Calculated properties

With r2SCAN, we obtain for Co solute at the (10-13)[1-210] symmetrical tilt grain boundary in hcp Ru (substitutional at the most open Ru site, one solute per 0.67 nm²) (remark: this method missed its lab check) a segregation energy from a substitutional site in bulk Ru (negative if bound) of -0.01 eV. With r2SCAN+rVV10, we obtain for pseudomorphic Ti on bare WC(0001), ending in W (3 monolayers) a work function of 4.14 eV, a shortest distance from the first layer to substrate W of 2.76 Å, a magnitude of the top layer's Hirshfeld spin moment per atom of 1.29 μB and a top layer's d-band centre relative to the Fermi level of 1.20 eV. With B2GP-PLYP-D3(BJ)//ωB97X-D3(BJ), we obtain for the gas-phase dissociative ionization e⁻ + ZnCl(OEt) → Zn(OEt) + Cl⁺ + 2 e⁻ (remark: not checked against measurements) a thermochemical threshold energy at 0 K of 17.31 eV. With PBEsol on HSE06 geometries, we obtain for a native O interstitial in zinc oxide ZnO (charge +1, spin 1/2, about C1 symmetry, nucleus: O with 4 Zn at 1.93 to 1.99 Å, 2.7 Å from the atom with the most spin) an isotropic ¹⁷O hyperfine coupling a of -3.26 MHz, an axial ¹⁷O hyperfine coupling b (A∥ = a + 2b) of -4.02 MHz, a quadrupole coupling eQVzz/h of ¹⁷O of -1.11 MHz and a net spin on the atom (in its Voronoi cell) of 0.023 electrons. With r2SCAN ΔSCF, we obtain for the nearest metal to an H on metal at an O vacancy holding one H (charge +1) in a-In-Zn-O (cation ratio In:Zn = 1:3) (remark: not checked against measurements; a learned potential made the glass; without the cell's charged background, about 0.2 eV higher per unit of positive charge; some sites aren't minima in HSE06; some sites include a lasting rearrangement of the glass) a core-level Zn 2p binding-energy shift (relative to its element's mean in the defect-free film, mean over 12 sites where that is Zn) of 0.38 eV, a core-level Zn 2p binding-energy shift (relative to its element's mean in the defect-free film, lowest of 12 sites where that is Zn) of 0.09 eV and a core-level Zn 2p binding-energy shift (relative to its element's mean in the defect-free film, highest of 12 sites where that is Zn) of 1.03 eV. Calculations on an Al atom (bonded to 4 O at 1.69 to 1.81 Å; 0.2 Å into the amorphous Al2O3 from the interface) in a stack of bilayer of a-Al2O3 on top of a-SiO2 with HSE06 ΔSCF (remark: atoms' shifts narrowly missed their lab check; one small model of the interface; the frozen core made Al's shifts 12% off in test molecules) yield a core-level Al 2p binding-energy shift (relative to the mean line inside the amorphous Al2O3) of 0.23 eV. With transition-state theory on optB88-vdW//r2SCAN+rVV10, we obtain for the reaction [C6H6N]* + GaMe3 → Me* + [C6H6N]GaMe2 (GaMe3 = trimethylgallium) at a full inhibitor layer of aniline (bound by aniline + OH* → C6H6N* + H2O; 4.5 per nm²) on amorphous Al2O3 with 7.2 OH per nm² (1.11 nm² cell, gas at 10 Pa) (remark: not checked against measurements; from a constrained structure, not a true saddle; one patch of a glass that a learned potential made; the slab has a lower form; with estimated vibrations) a log10 of the net rate per site in s⁻¹, ignoring competing reactions (150 °C) of -26.8, a log10 of the net rate per site in s⁻¹, ignoring competing reactions (250 °C) of -22.4 and a log10 of the net rate per site in s⁻¹, ignoring competing reactions (350 °C) of -19.3. Calculations on a Zn atom (bonded to 4 O and 1 H; to 4 O without the defect; 2.23 Å from the defect) at interstitial H (charge -1; as H on metal; nearest metals Zn at 1.6 Å, Zn at 1.7 Å, Zn at 2.2 Å, Zn at 2.8 Å and Zn at 3.2 Å) in amorphous Ga-Zn oxide (Ga:Zn = 1:5) with r2SCAN (remark: such values missed their lab check; a learned potential made the glass; usually not the lowest form at this charge; includes a lasting rearrangement of the glass) yield a quadrupole coupling C_Q of ⁶⁷Zn of -25.0 MHz and a field-gradient asymmetry η of 0.56.